Computed values

r2SCAN meta-GGA run on Fe₃GaBa₂O₈ (space group P3) (remark: not the ground state) finished: total magnetic moment per atom = 1.07 μB per atom
vdW-DF-C09 run on PtFe₂ (space group P3̄m1), under 20 GPa pressure finished: total magnetic moment per atom = 1.96 μB per atom
r2SCAN meta-GGA run on Cu₄AgPt₂Ru (space group R3̄m), +1.5% biaxial strain in (112̄0), no Poisson relaxation finished: total magnetic moment per atom = 0.29 μB per atom
DFT (PBEsol) run on Sn₂Co₂Au (space group Pmma), same cell size and shape as CuCo₂Sn₂ finished: total magnetic moment per atom = 0.07 μB per atom
DFT (PBEsol) run on double perovskite OsCuBa₂O₆, (001) in-plane biaxial strain of -3% finished: total magnetic moment per atom = 0.11 μB per atom
TPSS run on CrIr3 (space group Pm-3m), -0.75% uniaxial strain along [111] finished: total magnetic moment per atom = 0.30 μB per atom
r2SCAN meta-GGA run on Al₄Co₅ (space group I4/mmm), (001) in-plane biaxial strain of -1.5% finished: total magnetic moment per atom = 0.53 μB per atom
PBEsol+SOC run on wolframite-type nickel molybdate, parallel (FM) spin order finished: total magnetic moment per atom = 0.33 μB per atom
AM05 run on Ti₂MnSe₄ (space group C2/m), parallel (FM) spin order finished: total magnetic moment per atom = 0.51 μB per atom
r²SCAN+SOC run on Ru₂CaSrO₆ (space group P4/mmm) finished: total magnetic moment per atom = 0.42 μB per atom
DFT (PBEsol) run on Pd₂PuSi₂ (space group I4/mmm), (110) in-plane biaxial strain of +0.8% finished: total magnetic moment per atom = 0.00 μB per atom
HSE06 hybrid DFT run on MoTaHfS₆ (space group R3) finished: total magnetic moment per atom = 0.33 μB per atom
EV93 run on CmO2 (space group Fm-3m) finished: total magnetic moment per atom = 2.00 μB per atom
r2SCAN meta-GGA run on MoKCsOF₅ (space group Imm2), (010) in-plane biaxial strain of +2% finished: total magnetic moment per atom = 0.11 μB per atom
DFT (PBEsol) run on Al₄Co₂Fe (space group I4/mmm) finished: total magnetic moment per atom = 0.02 μB per atom
DFT (PBEsol) run on MnFe3 (space group P2/m) finished: total magnetic moment per atom = 1.76 μB per atom